| Crystal | Case | Theory | Remark | Difference in gas-referenced transition-state energy between the covered and clean surfaces (covered − clean) [eV] |
|---|---|---|---|---|
| N2H4* → 2 NH2* on Cp-precovered Ru(10-15) (1.8 Cp/nm²) | lateral cell area: 1.69 nm² | optB88-vdW//rev-vdW-DF2 | the same calculation in rev-vdW-DF2 missed its lab check on clean surfaces' barriers; the clean surface's cell may differ in width | 0.26 |
| reaction Rh(C2H4)2(acac)* → Rh(CH3C(O)CHC(CH2)O)(C2H4)2* + H* on Rh(111) precovered with 11.4 Al per nm² | 1.57 nm² cell, acac: acetylacetonate | optB88-vdW//rev-vdW-DF2 | the same calculation in rev-vdW-DF2 missed its lab check on clean surfaces' barriers; the layer has a lower arrangement that the search missed; the barrier may be far too high, as the path may not begin at the reactant's lowest pose; the surface itself rearranges; the search may have missed a lower arrangement of the layer; the clean surface's value is doubtful; it binds differently on the clean surface | -0.86 |